ordered Ga₀.₈₇₅Al₀.₁₂₅As (F4̄3m) / r2SCAN shifted to the HSE06 gap / refractive index in the long-wavelength limit 3.21 / optical dielectric constant 10.3 / refractive index at a wavelength of 589 nm 3.66 / direct absorption edge (α = 1 μm⁻¹) 1.51 eV / calculated energy difference ΔE (absorption onset minus band gap) 0.04 eV / direct absorption edge (α = 10 μm⁻¹) 2.73 eV
SrB2TeO6 (R-3) / r2SCAN shifted to the HSE06 gap / refractive index in the long-wavelength limit 1.98 / optical dielectric constant 3.92 / refractive index at a wavelength of 589 nm 2.05 / long-wavelength birefringence 0.124 / birefringence at 589 nm 0.153 / Abbe number (νd) 19
HfGa₂Ba₃O₈ (P3̄m1) / r2SCAN shifted to the HSE06 gap / refractive index in the long-wavelength limit 1.90 / optical dielectric constant 3.61 / refractive index at a wavelength of 589 nm 1.93 / long-wavelength birefringence 0.067 / birefringence at 589 nm 0.071 / Abbe number (νd) 42
ordered Ba₀.₅Sr₂.₅As₂ (C2/m) / r2SCAN+rVV10 shifted to the HSE06 gap / refractive index in the long-wavelength limit 2.89 / optical dielectric constant 8.38 / refractive index at a wavelength of 589 nm 3.25 / long-wavelength birefringence 0.169 / birefringence at 589 nm 0.532 / direct absorption edge (α = 1 μm⁻¹) 0.91 eV
LiGeSbTe₃ (P3m1) / r2SCAN+rVV10 shifted to the HSE06 gap / refractive index in the long-wavelength limit 5.00 / optical dielectric constant 25.0 / refractive index at a wavelength of 589 nm 6.71 / long-wavelength birefringence 0.452 / birefringence at 589 nm 2.034 / direct absorption edge (α = 1 μm⁻¹) 1.19 eV
Ta₂Sn₂Pb₄O₁₃ (Imm2) / r2SCAN shifted to the HSE06 gap / refractive index in the long-wavelength limit 2.27 / optical dielectric constant 5.17 / refractive index at a wavelength of 589 nm 2.37 / long-wavelength birefringence 0.042 / birefringence at 589 nm 0.049 / direct absorption edge (α = 1 μm⁻¹) 3.21 eV
HfLi₂Br₆ (P3̄1m) / r2SCAN+rVV10 shifted to the HSE06 gap / refractive index in the long-wavelength limit 1.96 / optical dielectric constant 3.83 / refractive index at a wavelength of 589 nm 2.01 / long-wavelength birefringence 0.017 / birefringence at 589 nm 0.017 / Abbe number (νd) 22
RbBa2V2F11 (I4/mmm) / r2SCAN+U shifted to the HSE06 gap / refractive index in the long-wavelength limit 1.49 / optical dielectric constant 2.22 / refractive index at a wavelength of 589 nm 1.50 / long-wavelength birefringence 0.023 / birefringence at 589 nm 0.024 / Abbe number (νd) 77
TlAgB₂F₈ (R3̄) / r2SCAN shifted to the HSE06 gap / refractive index in the long-wavelength limit 1.49 / optical dielectric constant 2.21 / refractive index at a wavelength of 589 nm 1.50 / long-wavelength birefringence 0.001 / birefringence at 589 nm 0.001 / Abbe number (νd) 70
NpCa₂SrN₄ (Imma) / r2SCAN shifted to the HSE06 gap / refractive index in the long-wavelength limit 2.50 / optical dielectric constant 6.26 / refractive index at a wavelength of 589 nm 2.72 / long-wavelength birefringence 0.186 / birefringence at 589 nm 0.204 / direct absorption edge (α = 1 μm⁻¹) 2.52 eV
CsCuF6 (R-3m) / r2SCAN shifted to the HSE06 gap / refractive index in the long-wavelength limit 1.85 / optical dielectric constant 3.41 / refractive index at a wavelength of 589 nm 1.99 / long-wavelength birefringence 0.050 / birefringence at 589 nm 0.069 / Abbe number (νd) 6.6
La5Ge3N9 (Aea2) / r2SCAN shifted to the HSE06 gap / refractive index in the long-wavelength limit 2.53 / optical dielectric constant 6.39 / refractive index at a wavelength of 589 nm 2.65 / long-wavelength birefringence 0.075 / birefringence at 589 nm 0.092 / Abbe number (νd) 16
CrIn₂ZnCl₆ (Cm) / r2SCAN+U+rVV10 shifted to the HSE06 gap / refractive index in the long-wavelength limit 1.92 / optical dielectric constant 3.68 / refractive index at a wavelength of 589 nm 1.97 / long-wavelength birefringence 0.021 / birefringence at 589 nm 0.025 / Abbe number (νd) 26
OsK₂COBr₅ (Pnma) / r2SCAN+rVV10 shifted to the HSE06 gap / refractive index in the long-wavelength limit 1.97 / optical dielectric constant 3.87 / refractive index at a wavelength of 589 nm 2.35 / long-wavelength birefringence 0.065 / birefringence at 589 nm 0.152 / direct absorption edge (α = 1 μm⁻¹) 2.06 eV
Co₂MgAgF₈ (Amm2) / r2SCAN+U shifted to the HSE06 gap / refractive index in the long-wavelength limit 2.28 / optical dielectric constant 5.18 / refractive index at a wavelength of 589 nm 1.29 / long-wavelength birefringence 1.281 / birefringence at 589 nm 0.577 / direct absorption edge (α = 1 μm⁻¹) 0.88 eV
PuLa₂K₃S₆ (C2/m) / r2SCAN+rVV10 shifted to the HSE06 gap / refractive index in the long-wavelength limit 2.05 / optical dielectric constant 4.22 / refractive index at a wavelength of 589 nm 2.12 / long-wavelength birefringence 0.134 / birefringence at 589 nm 0.162 / Abbe number (νd) 20
C₁₄H₁₆N₂O (P1̄) / r2SCAN+rVV10 shifted to the HSE06 gap / refractive index in the long-wavelength limit 1.84 / optical dielectric constant 3.39 / refractive index at a wavelength of 589 nm 1.95 / long-wavelength birefringence 0.528 / birefringence at 589 nm 0.731 / direct absorption edge (α = 1 μm⁻¹) 3.28 eV
Sr₄AsS₂Cl (I4/mmm) / r2SCAN+rVV10 shifted to the HSE06 gap / refractive index in the long-wavelength limit 2.25 / optical dielectric constant 5.06 / refractive index at a wavelength of 589 nm 2.57 / long-wavelength birefringence 0.033 / birefringence at 589 nm 0.006 / direct absorption edge (α = 1 μm⁻¹) 1.93 eV
YCe₂Na₃S₆ (C2/m) / r2SCAN shifted to the HSE06 gap / refractive index in the long-wavelength limit 2.06 / optical dielectric constant 4.25 / refractive index at a wavelength of 589 nm 2.12 / long-wavelength birefringence 0.107 / birefringence at 589 nm 0.126 / Abbe number (νd) 21
C₁₅H₂₄Cl₂FeN₂₄O₈ (R3) / r2SCAN+rVV10 shifted to the HSE06 gap / refractive index in the long-wavelength limit 1.69 / optical dielectric constant 2.87 / refractive index at a wavelength of 589 nm 1.72 / long-wavelength birefringence 0.008 / birefringence at 589 nm 0.005 / Abbe number (νd) 35
RuSbAs (Pmn2₁) / r2SCAN shifted to the HSE06 gap / refractive index in the long-wavelength limit 4.37 / optical dielectric constant 19.1 / refractive index at a wavelength of 589 nm 4.77 / long-wavelength birefringence 0.619 / birefringence at 589 nm 0.434 / direct absorption edge (α = 1 μm⁻¹) 1.21 eV
AuRb₆H₃Cl₂ (C2/m) / r2SCAN+rVV10 shifted to the HSE06 gap / refractive index in the long-wavelength limit 1.71 / optical dielectric constant 2.94 / refractive index at a wavelength of 589 nm 1.78 / long-wavelength birefringence 0.020 / birefringence at 589 nm 0.035 / Abbe number (νd) 14
C₇H₉NO₃ (P2₁2₁2₁) / r2SCAN+rVV10 shifted to the HSE06 gap / refractive index in the long-wavelength limit 1.66 / optical dielectric constant 2.76 / refractive index at a wavelength of 589 nm 1.69 / long-wavelength birefringence 0.053 / birefringence at 589 nm 0.057 / Abbe number (νd) 35
Pr₂SrSe₄ (I4̄2d) / r2SCAN+rVV10 shifted to the HSE06 gap / refractive index in the long-wavelength limit 2.75 / optical dielectric constant 7.54 / refractive index at a wavelength of 589 nm 3.01 / long-wavelength birefringence 0.000 / birefringence at 589 nm 0.006 / direct absorption edge (α = 1 μm⁻¹) 2.79 eV